Within r2SCAN meta-GGA, Zr3TaN4 (R-3m) is found to have an average volume per atom of 11.7 Å^3/atom.
K2Co(H2P2O7)2·2H2O (P-1) was studied in r2SCAN+U, where its elastic tensor component C45 equals 0.2 GPa, its elastic tensor component C46 equals 0.2 GPa and its elastic tensor component C56 equals 1.7 GPa.
MgCN2 (R-3m) was studied in r2SCAN shifted to the HSE06 gap, where its lowest photon energy with direct absorption coefficient α_dir ≥ 1 μm⁻¹ equals 6.28 eV, its calculated blueshift of the absorption onset from the bandgap equals 1.20 eV, its lowest photon energy with direct absorption coefficient α_dir ≥ 10 μm⁻¹ equals 6.69 eV, its direct-transition absorption coefficient α(589 nm) equals 0.00 per μm and its ideal solar cell efficiency η (thickness L = 0.5 μm, direct absorption) equals 0.0 %.
Within r2SCAN meta-GGA, RbCaZrF7 (Cmcm) is found to have a b-axis hole mass mh,b of 4.6 mₑ and a m*h,a of 12 mₑ.
SnHgCa (P6_3mc) was studied in r2SCAN meta-GGA, where its avg. Bader vol. (Ca) equals 15.0 Å^3, its avg. Bader vol. (Hg) equals 31.4 Å^3 and its avg. Bader vol. (Sn) equals 32.7 Å^3.
Within r2SCAN+rVV10 shifted to the HSE06 gap, C10H9CuN2O8 (P-1) is found to have an index of refraction at 589 nm for light polarized 12° from the c-axis of 1.61, a refractive index for 589 nm light polarised at an angle of 51° to the b-axis of 2.04 and a refractive index for 589 nm light polarised at an angle of 40° to the b-axis of 2.19.
Ca3Ir2Ga3 (Pnma) was studied in r2SCAN meta-GGA, where its compression modulus equals 74 GPa.
Within r2SCAN meta-GGA, V5Mn (Imma) is found to have a (ρλ)_max (worst transport axis) of 31.7 ×10⁻¹⁶ Ω m².
AlMnSc2C (P4/mmm) was studied in r2SCAN meta-GGA, where its volume-normalised absorption cross-section of a small spherical particle in water over 400–700 nm equals 14 μm²/μm³ and its volume-normalised absorption cross-section of a small spherical particle in water over 700–1350 nm equals 5.4 μm²/μm³.
Ru2Ba3LiO9 (Cmcm) was studied in r2SCAN meta-GGA, where its effective hole mass along the crystallographic c axis equals 3.3 mₑ, its m*h,a equals 3.7 mₑ and its b-axis hole mass mh,b equals 20 mₑ.
Within r2SCAN+U, TaTi3Sr4O12 (Im-3m) is found to have a shear modulus μ of 114 GPa, a Young's modulus of 285 GPa, a lateral contraction ratio ν of 0.24, a ρ of 5.85 g cm⁻³, a bulk modulus of 185 GPa and a universal anisotropy factor AU of 0.03.
SnAuNb4C2 (P-6m2) was studied in r2SCAN meta-GGA, where its avg. Bader vol. (Nb) equals 13.4 Å^3, its avg. Bader vol. (Au) equals 23.2 Å^3, its avg. Bader vol. (Sn) equals 23.9 Å^3 and its avg. Bader vol. (C) equals 11.4 Å^3.